compound	case	functional	remark	result
rearranged form of amorphous HfO2 with F, after adsorbing 5.0 HF per nm²	removal of one surface atom as HfF4(g), 1.20 nm² cell	HSE06//r2SCAN+rVV10	not checked against measurements; a rebuilt layer, which a real surface needn't reach; an upper bound; one patch of a glass that a learned potential made	lowest removal energy found among the sites, with any ligands supplied by the surface 3.67 eV
β-Si3N4(0001) with 6.0 NH2 and 6.0 NH per nm²	reaction N-H* + CoCp2 → N-Co(C5H5)* + CpH (first ligand exchange), 1.50 nm² cell	HSE06-D3(BJ)//r2SCAN+rVV10	not checked against measurements; its electronic state is in doubt	energy change on going from the separated reactants to the separated products 0.64 eV; reaction energy at the most stable site found, from separated reactants to separated products 0.26 eV; E_des (product) -0.54 eV
Si0.5Ge0.5(100)-(2×1), with one H on each dimer atom, after adsorbing 0.8 HF per nm²	removal of one surface atom as GeH2(g), 1.23 nm² cell	HSE06//r2SCAN+rVV10	not checked against measurements; a rebuilt layer, which a real surface needn't reach; an upper bound; one random arrangement of the alloy	lowest removal energy found among the sites, with any ligands supplied by the surface 3.86 eV
SiCl2/hydroxylated m-ZrO2(-111), bridging OH density 4.5 nm⁻²	coverage 0.75 per nm², intact	r2SCAN+rVV10	a bond of the surface opens	surface preparation energy (distortion to the adsorption geometry) 1.53 eV; adsorbate preparation energy 0.27 eV; interaction energy of the deformed adsorbate and surface -4.38 eV; non-local van der Waals contribution to the adsorption energy -0.32 eV; zero-point energy change upon adsorption (ΔZPE) 0.06 eV; maximum harmonic frequency of the adsorbate 663 cm^-1